Simulation summary

[PBE] TiZr2Al (R-3m), +0.8% uniaxial strain along [11-20]: average Poisson strain = -0.300 %
[PBE] ordered Ga₀.₅Al₀.₅Sb (P3m1): a-axis lattice constant = 4.389 angstrom, c-axis length = 7.222 angstrom, density ρ = 4.690 g cm⁻³, mean distance to the closest neighbouring atom = 2.691 angstrom
[PBE] TiZr2O6 (Immm): ΔHf = -3.12 eV atom⁻¹
[WC] MoSnS₄ (Imma), at 1 GPa: density of states within about 0.4 eV of the Fermi energy = 0.486 states/eV per atom
[PET-OMAD-S (machine-learned potential)] LiSbTe₂ (R-3m), -3% biaxial strain in the (0001) plane: mean atomic volume = 26.3 Å3/atom
[PBE+D3(BJ)] WAu₂S₄ (P-42m), +3% uniaxial strain along [110] (remark: doubtful): total (electronic + ionic) dielectric constant = 7.7
[PBE] CsCl-type RhMg (Pm-3m): bulk elastic modulus = 117 GPa
[PBEsol] ordered ZnS₀.₅Se₀.₅ (P3m1): a-axis lattice constant = 3.880 angstrom, c-axis length = 12.75 angstrom, density ρ = 4.833 g cm⁻³, mean distance to the closest neighbouring atom = 2.360 angstrom